Simulation summary

With PBEsol + Landauer transport, we obtain for Mn at the Σ = 9 (221)[11̄0] symmetric tilt grain boundary in fcc Cu (Cu-site substitution, solute areal density 5.21 nm⁻²) (remark: the same calculation in r2SCAN missed its lab check on pure metals' clean boundaries; what a magnetic solute adds depends strongly on the functional; may not be converged) a ΔRA relative to the clean boundary of 0.138 fΩ m², a RA product of 0.385 fΩ m², a mean electron reflection probability of 30.5 % and a Landauer conductance per unit cross-sectional area of 0.7930 ×10¹⁵ S/m².

With r²SCAN on HSE06 geometries, we obtain for F in an interstitial position in monoclinic ZnGaInO₄ (P2/m, No. 10) (Ga and Zn ordered in rows, charge 0, spin 1/2, about Cs symmetry, nucleus: O with 2 Ga at 1.81 to 2.00 Å, with the most spin) (remark: in a test radical the isotropic part was over 25% off the all-electron value) a ¹⁷O isotropic hyperfine coupling constant of -66.2 MHz and an electron–nuclear dipolar coupling constant T for ¹⁷O (A∥ = A_iso + 2T) of -86.6 MHz.

With unimolecular rate theory on ωB97M-V//PBE0-D3(BJ), we obtain for gaseous BHBr2 (10 Pa mixed with 100 Pa of N₂) (remark: this method missed its lab check on main-group rates) a log₁₀ of the overall single-step unimolecular decomposition rate (s⁻¹) at 100 °C of -35.3, a log₁₀ of the overall single-step unimolecular decomposition rate (s⁻¹) at 200 °C of -25.4, a log₁₀ of the overall single-step unimolecular decomposition rate (s⁻¹) at 300 °C of -19.0 and a log₁₀ of the overall single-step unimolecular decomposition rate (s⁻¹) at 400 °C of -14.5.

With PBEsol at r²SCAN's lattice, we obtain for Al on Hf's site next to Si on Hf's site in monoclinic HfO2 (P21/c) (charge -1, C1 symmetry, local vibrational mode: the highest of 3) (remark: its lab check passed, but had no case like this) a harm. freq. of 866 cm⁻¹.

With RPBE//rev-vdW-DF2, we obtain for HiPr-amd adsorbed on Co(0001) (HiPr-amd: N,N'-diisopropylacetamidine) (remark: the same calculation in rev-vdW-DF2 missed its lab check) a binding energy to the surface (negative if bound) of 1.00 eV and a formation energy w.r.t. CH₄(g) + NH₃(g) + H₂(g) of 9.25 eV.

Calculations on an O atom (neighbours Zn at 1.84 Å (which has 3 O), Ga at 1.86 Å (3 O), Zn at 2.13 Å (4 O); 2.45 Å from the defect) at an O vacancy (charge +1; the missing O was bonded to 1 In, 1 Ga and 2 Zn; nearest metals Ga at 1.9 Å, Zn at 2.0 Å, Zn at 2.4 Å, In at 2.6 Å and In at 3.4 Å) in non-crystalline In–Ga–Zn oxide with [In]:[Ga]:[Zn] = 3:1:2 with HSE06 on r²SCAN geometries (remark: not checked against measurements; a learned potential made the glass; this form is never the stable one in HSE06) yield a ¹⁷O isotropic hfcc of -48.4 MHz, a smallest-magnitude principal value of the ¹⁷O hyperfine tensor of -35.8 MHz, an intermediate-magnitude principal component of the oxygen-17 hyperfine interaction of -36.6 MHz and a largest-magnitude ¹⁷O A-tensor principal component of -72.9 MHz.

With HSE06 on r²SCAN geometries, we obtain for a Zn atom (bonded to 4 O; 2.59 Å from the defect) at interstitial H (charge -1; as a hydroxyl; nearest metals Zn at 2.4 Å, Zn at 2.6 Å, Zn at 2.7 Å, Zn at 2.7 Å and Zn at 2.9 Å) in In-Zn-O in the amorphous phase (In:Zn at. ratio 1:1) (remark: such values missed their lab check; a learned potential made the glass; it may ionize in a larger cell; metals trap two of the electrons, and in HSE06 such forms are almost never as stable as charge +1; includes a lasting rearrangement of the glass) a ⁶⁷Zn NQCC (C_Q) of 27.8 MHz.

With ωB97X-D3(BJ), we obtain for gaseous LaCl2Br⁺ (doublet, cation of: bromodichlorolanthanum) a highest Hirshfeld-partitioned spin population at a single Cl center of 0.38 and a Hirshfeld spin on Br of 0.61.

With B2GP-PLYP-D3(BJ)//ωB97X-D3(BJ), we obtain for the gas-phase dissociation ZnCl(NEt2) → Zn(NEt2) + Cl (remark: not checked against measurements) a 0 K bond dissociation energy of 4.61 eV.

With GGA-PBEsol, we obtain for the asymmetric 88° grain boundary (0 -1 1)/(2 3 -1) in δ-Ni2Si (remark: not checked against measurements) a grain boundary energy (γgb) of 0.62 J m⁻².

Calculations on the aqueous conversion of [MoO3(H3SiO4)]⁻ (tetrahedral, singlet, ligand bound by 1 O, protonated at O ×3) to [MoO3(H3SiO4)(H2O)]⁻ (trigonal bipyramidal, singlet, ligand bound by 1 O, protonated at O ×3) (balanced by liquid water; ligand, in any protonation state: silicate) with r²SCAN-D4/SMD//B3LYP-D4 with no outer waters (remark: not checked against measurements) yield a ΔG° at 25 °C of 15.9 kJ mol⁻¹.

With DD-r²SCAN, we obtain for H in an interstitial position next to an As-for-Si substitution in α-quartz SiO₂ (P3₂21, No. 154) (μ_tot(q = +1) = 1 μB, μ_tot(q = 0) = 0 μB, q = +1 in a metastable atomic configuration) (remark: it has rearranged away from the named sites; one charge is never the lowest (negative U)) a (+/0) level relative to the valence band maximum of 3.24 eV and a (+/0) level's depth below the conduction band minimum of 7.34 eV.

Calculations on a Rh-for-Al substitution in alpha-Al₂O₃ (N↑ − N↓ equivalent to 1 μB at q = -3 and 0 μB at q = -4) with HSE06 hybrid DFT (remark: one charge is never the lowest (negative U); an unsure charge correction; such energies were too low in their lab check) yield a vertical excitation energy from the defect level to the CBM, initial charge state -4 of 2.45 eV and a vertical luminescence energy for valence-band hole capture, initial defect charge -4 of 5.66 eV.

With G₀W₀@r²SCAN + r²SCAN relaxation energies, we obtain for P in an interstitial position in ferroelectric orthorhombic ZrO₂ (remark: a lower state may be missing; the guest may have taken a host atom's site; the host's gap may be too narrow; not converged with the cell's size; not checked against measurements) a (+/3-) level relative to the valence band maximum of 3.85 eV.

Calculations on the (101) surface of anatase TiO₂, initially clean, following adsorption of 1.7 HCl nm⁻² (cell area 1.16 nm²) with r²SCAN+rVV10 yield a change in the vacuum level from the unmodified surface, with potentials aligned deep in the slab of 0.45 eV.

With LC-ωPBE-D3(BJ)/SMD//B3LYP-D4, we obtain for the Si–O bond-breaking reaction between H2O and the organosilicate low-k model compound Si(CH₃)₃-OSiH₃ in the aqueous phase (extra explicit H2O: 3, medium: pure water, mechanism: direct with no adduct) (remark: this method missed its lab check) a maximum Gibbs energy rise from the reactants or any minimum to a later transition state at 25 °C of 151.3 kJ mol⁻¹ and a log10 of the reaction rate per bond in 1/s from the Eyring equation for pure water at 25 °C of -13.7.

With HSE06 on r²SCAN geometries, we obtain for a Ga atom (bonded to 5 O; 2.94 Å from the defect) at interstitial H (charge -1; as a hydroxyl; nearest metals Zn at 2.3 Å, Zn at 2.4 Å, In at 2.5 Å, Ga at 2.6 Å and Ga at 2.8 Å) in amorphous In-Ga-Zn oxide (In:Ga:Zn = 1:1:2) (remark: such values missed their lab check; a learned potential made the glass; it may ionize in a larger cell; metals trap two of the electrons, and in HSE06 such forms are almost never as stable as charge +1) a quadrupole interaction constant C_Q of the ⁷¹Ga nucleus of -29.5 MHz.

Calculations on a Fe-for-C substitution in 4H-SiC (P6₃mc, No. 186) (polytype 4H, Fe relaxed away from the quasi-cubic C position, defect charge +2, 2 unpaired electrons, 1×10²⁰ defects per cm³, phonon scattering by carriers excluded, mean over directions) with r²SCAN + T-matrix and Boltzmann transport (remark: this method missed its lab check on dopants that give free carriers; the defect's scattering is probably a little low; leaves out scattering by the defect's spin or reorientation; may not be converged in the phonon mesh) yield a κph at 300 K for a 20 nm phonon-boundary scattering length of 22.4 W/m-K, a κph at 300 K for a 100 nm phonon-boundary scattering length of 42.7 W/m-K and a κph at 300 K for a 1000 nm phonon-boundary scattering length of 69.2 W/m-K.

With PBEsol on r²SCAN geometries, we obtain for slip by 1/3[1̄21̄0] on the (101̄0) plane in hexagonal CdS (P6₃mc, No. 186) (slip between atomic layers separated by 2.40 Å) (remark: not checked against measurements) an unstable stacking energy, atoms relaxed laterally as well as along the fault normal of 548 mJ/m².

With r²SCAN ΔSCF, we obtain for Ga-Zn-O in the amorphous phase (Ga:Zn at. ratio 1:1) (defect-free, melt-quenched sample 1) (remark: such values missed their lab check; a learned potential made the glass) a Δ[EB(O 1s) − EB(Ga 2p)] (mean binding energies, relative to crystalline β-Ga₂O₃) of -0.13 eV and a change in the average core-level separation Eb(O 1s) − Eb(Zn 2p) compared with the ZnO crystal of -0.21 eV.

Calculations on an unsupported nanowire of diameter 0.94 nm with its axis along [111], made of cubic Mo (Im3̄m, No. 229) (periodic cell containing 12 atoms) with PBEsol on rescaled r²SCAN geometries (remark: functionals differ widely on its moments) yield a maximum atomic magnetic moment of 0.00 μ_B.

With r²SCAN+rVV10, we obtain for a short-circuited Pt(111)/wurtzite Zn₀.₆₇Mg₀.₃₃O(0001)/Pt(111) capacitor (8 cation planes thick, ordered alloy with zigzag chains of the rarer cation, fcc Pt strained to fit the film, abrupt single-domain model, at the interface that the polarization points toward) (remark: not checked against measurements) a film–electrode spacing, measured from the outermost cations to the first electrode plane of 2.40 angstrom, a first-layer buckling of the electrode of 0.05 angstrom, an areal charge density σ of the nearer electrode half from Bader analysis of -3.21 e/nm², an average atoms-in-molecules (AIM) charge q(O) of the film's outermost oxygen of -1.38 e and a height of the film's outermost O atom relative to its last cation plane of -0.67 angstrom.

With r2SCAN meta-GGA, we obtain for the (303̄7) symmetric tilt boundary about the [12̄10] axis in hexagonal close-packed Ru (remark: not checked against measurements) a W_sep of 5.28 J m⁻².

Calculations on H interstitial near the amorphous HfO₂/amorphous InGa₃Zn₂O₈ interface (0.9 Å into the amorphous InGa3Zn2O8 from interface 1, bonded to 1 O at charge +1, bonded to 1 O at charge -1, Fermi level at the VBM of amorphous InGa3Zn2O8, against H2 molecules) with HSE06 hybrid DFT (remark: one site in one model; includes a wider rearrangement of the stack; the H stays a proton, with its electrons on the stack's own atoms; not checked against measurements) yield a formation energy of the 0 charge state of 1.50 eV and a formation energy of the -1 charge state of 4.29 eV.